Crystal  Symmetry  System  Method  Remark  Result
the reaction CH3CH2I* → CH2CH2I* + H* on Rh(111) precovered with 9.9 F per nm²  -  1.01 nm² cell  RPBE//rev-vdW-DF2  the barrier may be too high, as the path starts above the reactants' lowest state  activation barrier from the adsorbed reactant 1.56 eV; reverse activation barrier from the separately adsorbed products 0.57 eV; energy of the transition state less that on the clean surface, both relative to the gas 1.09 eV
amorphous In-Zn-O with In:Zn = 1:3  -  Zn atom (bonded to 4 O; 3.04 Å from the defect) at two interstitial H from a split H2 (charge 0; as one H on metal and a hydroxyl; the metals nearest to either H are Zn at 1.6 Å, Zn at 1.7 Å, Zn at 2.5 Å, Zn at 2.5 Å and In at 2.7 Å)  LAK on r2SCAN geometries  such values missed their lab check; a learned potential made the glass; includes a lasting rearrangement of the glass  quadrupole coupling C_Q of ⁶⁷Zn 11.6 MHz
monoclinic HfO2  P21/c  S on O's site next to Ti on Hf's site, charge -1, spin 1/2, on the O site with 3 Hf at a mean 2.08 Å, about C1 symmetry  PBEsol on HSE06 geometries  -  net spin on all the Hf atoms 0.07 electrons; net spin on all the O atoms 0.11 electrons; net spin on all the S atoms 0.02 electrons; net spin on all the Ti atoms 0.81 electrons
SiH$_{3}$SiH$_{2}$ adsorbed at 2.9 PF$_{3}$ nm⁻² precoverage on the Ni-terminated δ-Ni$_{2}$Si(100) surface (axes b<a<c)  -  1.05 nm² cell  optB88-vdW//rev-vdW-DF2  the same calculation in rev-vdW-DF2 missed its lab check on clean surfaces; the layer rearranges into a higher form than its reference, and a lower one may exist; a bond is so stretched that an adsorbate may be little more than its pieces  change in adsorption energy from the clean surface (positive if weaker) 0.18 eV
amorphous MgSiO3  -  reaction Mg-O + HCl → Mg-Cl + H-O of one molecule with one Mg-O bond, at one 1.91 Å bond picked for a low transition state, with the attacked Mg bonded to 5 O, and the leaving O to 1 Si and 2 Mg at angles of 88° and 170° to the bond  r2SCAN on r2SCAN+rVV10 geometries  the same calculation in r2SCAN+rVV10 missed its lab check on reaction energies; a learned potential made the glass; other bonds change too; the search is unsure in glasses with a metal; the molecule falls apart with no barrier; the attacked bond doesn't fully break  reaction energy (from the free gas and the empty glass, negative if favourable) -1.00 eV
the reaction SiH2I2* → SiHI2* + H* on Si-terminated CoSi2(111) precovered with 3.4 acac per nm²  -  1.49 nm² cell, acac: acetylacetonate  rev-vdW-DF2  this method missed its lab check on clean surfaces' barriers; the layer has a lower arrangement that the search missed; the surface itself rearranges; counts from the reactant's rearranged layer; the top may be too high, as its layer is in a higher form than the reactant's  energy of the transition state relative to the gas-phase reactant 0.94 eV
amorphous In-Zn-O with In:Zn = 2:1  -  O atom (neighbours Zn at 2.00 Å (which has 4 O), In at 2.19 Å (6 O), In at 2.27 Å (6 O), In at 2.28 Å (6 O)), defect-free, quenched sample 6, 1 eV broadening, energy scale calibrated to ZnO's measured peak  r2SCAN with a full core hole  not checked against measurements; a learned potential made the glass  peak cross-section of the O K-edge absorption (1st of 2 peaks) 1.15 Mb; peak cross-section of the O K-edge absorption (2nd of 2 peaks) 0.95 Mb
non-crystalline In–Ga–Zn oxide with [In]:[Ga]:[Zn] = 3:2:1  -  Zn atom (bonded to 4 O; 3.04 Å from the defect) at interstitial H (charge -1; as a hydroxyl; nearest metals Ga at 2.5 Å, In at 2.6 Å, Zn at 2.6 Å, Zn at 3.0 Å and In at 3.1 Å)  LAK on r2SCAN geometries  such values missed their lab check; a learned potential made the glass; it may ionize in a larger cell; metals trap two of the electrons, and in HSE06 such forms are almost never as stable as charge +1; includes a lasting rearrangement of the glass  quadrupole coupling C_Q of ⁶⁷Zn 25.5 MHz
metal–insulator–metal stack of o-Hf$_{0.5}$Zr$_{0.5}$O$_{2}$ with W(001) as both electrodes  -  O atom (bonded to 2 Zr at 2.02 to 2.15 Å and 1 Hf at 2.29 Å; 2.1 Å from the defect's centre; 4.0 Å into the orthorhombic Hf0.5Zr0.5O2 from the electrode's outer plane that the polarization points towards) at an O vacancy (2.0 Å into the orthorhombic Hf0.5Zr0.5O2 from the electrode's outer plane that the polarization points towards) in a stack  DFT (r2SCAN)  one small model of the interface  Bader charge of O (ground state) -1.35 e; gain of electrons on the atom with a core hole (in the bands within about 1 eV of the Fermi level) 0.00
amorphous In-Ga oxide (In:Ga = 1:5)  -  O atom (bonded to 3 Ga; 3.36 Å from the defect) at an O vacancy holding one H (charge -1; as H on metal; the missing O was bonded to 1 In and 2 Ga; nearest metals In at 1.9 Å, Ga at 2.0 Å, Ga at 2.8 Å, Ga at 3.5 Å and Ga at 3.6 Å)  DFT (r2SCAN)  not checked against measurements; a learned potential made the glass; it may ionize in a larger cell; metals trap two of the electrons, and in HSE06 such forms are almost never as stable as charge +1; without the cell's charged background, about 0.2 eV higher per unit of positive charge; with the core hole its sign may differ  initial-state O 1s binding-energy shift (relative to its element's mean in the defect-free film) 0.01 eV; initial-state O 1s binding-energy shift (relative to the same atom without the defect) 0.09 eV
C2 adsorbed on the Al/Ru-terminated RuAl(110) surface  -  -  rev-vdW-DF2  this method missed its lab check  formation energy (against CH4(g) and H2(g)) 3.23 eV
reaction H$_{2}$* + Cl* → HCl* + H* on Al/Ir-terminated IrAl(110) precovered with 7.8 Cl per nm²  -  1.02 nm² cell  optB88-vdW//rev-vdW-DF2  not checked against measurements; the layer rearranges into a higher form than its reference, and a lower one may exist  reaction energy (each species adsorbed separately) -0.42 eV
gaseous SF5  -  name: sulfur pentafluoride  binary-encounter-Bethe (BEB) theory on G0W0 levels//ωB97X-D3(BJ)  this method missed its lab check  peak total electron-impact ionization cross section 8.40 Å²
beta-gallium sesquioxide  C2/m  germanium-for-gallium substitution neighboring a carbon-for-oxygen substitution, charge 0, spin 1/2, on the Ga site with 4 O at a mean 1.84 Å and the O site with 3 Ga at a mean 1.87 Å, about C1 symmetry, nucleus: O with 3 Ga at 1.85 to 1.94 Å, 2.96 Å from the atom with the most spin  hybrid DFT (HSE06)  -  net p spin on the atom (in its PAW sphere) 0.021 electrons
aluminium (Al)  Fm$\bar{3}$m  phosphorus interstitial, under 1 bar of P2, if no compound forms  r2SCAN+rVV10 on rescaled r2SCAN geometries  not checked against measurements  log10 of the solubility in P atoms per host atom (100 °C) -24.6; log10 of the solubility in P atoms per host atom (400 °C) -15.3; log10 of the solubility in P atoms per host atom (800 °C) -11.0
interstitial F near the interface of SiO2 on Si(001) (model 2)  -  1.3 Å into the Si from interface 1, bonded to 2 Si at charge +1, bonded to 1 Si at charge -1  hybrid DFT (HSE06)  one site in one model; a metastable level; includes a wider rearrangement of the stack; its rebonding leaves an atom further out short of a bond; the defect moves or rebonds away from this site; its depth differs with its charge; this method missed its lab check  transition level above valence band of Si (0/-1) 0.44 eV; transition level below conduction band of Si (0/-1) 0.69 eV; transition level above valence band of amorphous SiO2 (0/-1) 4.20 eV; transition level below conduction band of amorphous SiO2 (0/-1) 3.27 eV
polar orthorhombic (Pca21) HfO2 with Ba on 6.25% of the cation sites and Ta on 12.5% of the cation sites  -  stress-free, one quasi-random Hf26Ta4Ba2O64 cell, single domain, axis 1 the long one and 3 along the polarization as counted from fluorite  hybrid DFT (HSE06)  not checked against measurements  piezoelectric constant d33 -3.1 pm/V; piezoelectric constant d31 -11.2 pm/V; piezoelectric constant d32 -2.6 pm/V; piezoelectric constant d15 -8.1 pm/V; piezoelectric constant d24 3.2 pm/V; piezoelectric constant d33,f of a clamped film (along c) -5.82 pm/V
C on O's site with added H near the interface of amorphous Al2O3 on amorphous InGa3Zn2O8  -  1.8 Å into the amorphous InGa3Zn2O8 from interface 1  TASK  one site in one model; a metastable level in HSE06; the glass itself may hold the carrier; includes a wider rearrangement of the stack; its depth differs with its charge; the same calculation in HSE06 missed its lab check  transition level above valence band of amorphous InGa3Zn2O8 (+1/0) 1.75 eV
Ti:Hf$_{0.75}$Zr$_{0.25}$O$_{2}$ in the non-polar Pbcn phase, 3.12% Ti on cation sites  -  stress-free, one quasi-random Hf23Zr8TiO64 cell  r2SCAN+rVV10  -  mean Bader charge of Ti 2.38 e; mean Bader charge of Hf 2.74 e; mean Bader charge of Zr 2.71 e; mean Bader charge of O -1.36 e
non-crystalline InGaZnO$_{4}$ carrying 6.9 OH per nm² of surface  -  N atom (in C12H33N4Zr; bonded to 2 C and Zr; one of 2 alike) of reacted Zr(NEtMe)4 (turned into C12H33N4Zr (with H from the slab, on Ga and O)), coverage 0.43 per nm²  PBEsol ΔSCF on r2SCAN+rVV10 geometries  not checked against measurements; one small patch, and a learned potential made the glass; the surface is metastable, as it has a lower form; other products may be lower  core-level N 1s binding-energy shift (relative to N bonded to 2 C and Zr in gaseous Zr(NEtMe)4) -0.81 eV
amorphous Ga-Zn-O with Ga:Zn = 5:1  -  O atom (bonded to 2 Ga and 1 Zn; 2.84 Å from the defect) at an O vacancy holding two H (charge 0; as two H on metals; the missing O was bonded to 3 Ga; nearest metals Ga at 1.8 Å, Ga at 2.1 Å, Ga at 2.2 Å, Ga at 3.1 Å and Zn at 3.4 Å)  DFT (r2SCAN)  such values missed their lab check; a learned potential made the glass  quadrupole coupling C_Q of ¹⁷O 4.56 MHz; field-gradient asymmetry η 0.79
niobium trialuminide (NbAl$_{3}$)  I4/mmm  D022 structure, in tension along [111], other stresses relaxed  DFT (r2SCAN)  past the first instability in r2SCAN  volume change (at 15% tensile strain) 10.4 %; volume change (at 17.5% tensile strain) 11.9 %; volume change (at 20% tensile strain) 13.4 %; volume change (at 22.5% tensile strain) 14.7 %; volume change (at 25% tensile strain) 16.3 %; volume change (at 27.5% tensile strain) 17.6 %
AlN(0001) under H coverage  -  reaction B(C2H5)3(g) + H* → B(C2H5)2* + C2H6(g) (exchange with a surface group; the molecule's C atom bonds to the surface group's H atom, and the rest of the molecule stays on the surface) at a surface Al atom, H on three top atoms in four, 1.00 nm² cell  HSE06-D3(BJ)//r2SCAN+rVV10  its k-points omit Γ, so the gap may be too wide  lowest unoccupied level of the slab (after the step, with any gaseous product gone, relative to vacuum) -2.84 eV
TiO$_{2}$ (anatase, 8 f.u.) with Ti partially replaced by 2 La and 1 W  -  lowest arrangement found, stress-free, space group P1, the ideal anatase cell's axes a ≤ b, single domain at 0 K and fixed strain  DFT-PBEsol  the same calculation in r2SCAN+rVV10 missed its lab check; the anatase cell is probably only metastable; the anatase cell is partly reconstructed  mean static permittivity 19.6; static permittivity along a 25.8; static permittivity along b 16.3
zinc-blende gallium monoarsenide  F$\bar{4}$3m  nitrogen interstitial, net spin 1 μB at charge 0 and 0 μB at charge -1  DD-r2SCAN  -  mass-weighted displacement ΔQ between the charge states (0/-1) 5.37 amu^½ Å; largest displacement of an atom between the charge states (0/-1) 0.53 Å
reaction AlH2(N(CH3)3)* → AlH(N(CH3)3)* + H* on Al/Cu-terminated η2-CuAl(001) (axes b < c < a)  -  -  optB88-vdW//rev-vdW-DF2  the same calculation in rev-vdW-DF2 missed its lab check  activation barrier from the adsorbed reactant 0.70 eV
ferroelectric Pca2_1 ZrO$_{2}$(001) film sandwiched between W(110) electrodes under short-circuit conditions  -  8 cation planes thick, bcc W strained to fit the film, abrupt single-domain model, polarization counted from cubic fluorite, polarized from bottom to top, with one O moved from the film's outermost layer into the electrode at the top interface, one per 80 Å², neutral cell, planes counted from the interface that the polarization points away from  r2SCAN+rVV10  not checked against measurements  defect-induced band shift relative to the Fermi level in cation plane 1 -0.02 eV; defect-induced band shift relative to the Fermi level in cation plane 2 -0.07 eV; defect-induced band shift relative to the Fermi level in cation plane 3 -0.11 eV; defect-induced band shift relative to the Fermi level in cation plane 4 -0.16 eV; defect-induced band shift relative to the Fermi level in cation plane 5 -0.19 eV; defect-induced band shift relative to the Fermi level in cation plane 6 -0.22 eV
silanol-terminated SiO$_{2}$ (α-cristobalite, (101) face) with 4.9 single ≡Si–OH sites per nm²  -  adsorbed product of the step O-Fe(C5H5)* + H2S → O-Fe(SH)* + CpH (earlier: FeCp2 binds at O-H and loses Cp as CpH), coverage 0.61 per nm²  r2SCAN on r2SCAN+rVV10 geometries  the product may have lower forms  shift of the vacuum level by the adsorbate (relative to the adsorbate-free surface) 0.00 eV
bare ruthenium (0001) substrate  -  band of the bend of CH bonded to two C and Ru (mixed with the C-C stretch of CH bonded to two C and Ru; the 5th highest in wavenumber of 7 such; one mode per cell) at the reacting site after the step RuCp2 → Ru(C5H5)* + C5H5*, 1.0 nm² cell  DFT-PBEsol  not checked against measurements; the product may have lower forms  infrared intensity (per cell, field normal to the surface) 0.0 km/mol
an O vacancy near the interface of SiO2 on the polar faces of GaN  -  3.0 Å into the amorphous SiO2 from interface 1, the Ga face, (0001), of GaN against SiO2, total charge 0, reaction: among the atoms of Si-Si + a free H atom, a step that breaks Ga-O and forms Si-H  DFT (r2SCAN)  one path at one site in one model; a more direct path may be much lower; a doubtful saddle; no saddle lies above both ends; not checked against measurements  energy of the transition state relative to the neutral site alone and a free H atom -1.24 eV
SiOCN (amorphous, 11 at% H, model formula Si$_{40}$O$_{40}$N$_{18}$C$_{10}$H$_{14}$)  -  reaction Si-N + CH3OH → Si-OCH3 + H-N of one molecule with one Si-N bond, at one 1.74 Å bond picked for a low transition state, with the attacked Si bonded to 1 O and 3 N, and the leaving N to 3 Si at angles of 110° and 115° to the bond  r2SCAN+rVV10  not checked against measurements; the glass is a bond-switching model  energy of the molecule beside the bond before it reacts (relative to the free gas and the empty glass) -0.80 eV
non-crystalline In–Ga–Zn oxide with [In]:[Ga]:[Zn] = 3:1:1  -  In atom (bonded to 6 O; 3.95 Å from the defect) at an O vacancy holding two H (charge 0; as two H on metals; the missing O was bonded to 1 In and 2 Ga; nearest metals Ga at 2.0 Å, Ga at 2.2 Å, In at 2.7 Å, In at 3.4 Å and In at 3.6 Å)  LAK on r2SCAN geometries  such values missed their lab check, which had only other elements; a learned potential made the glass  quadrupole coupling C_Q of ¹¹⁵In 162 MHz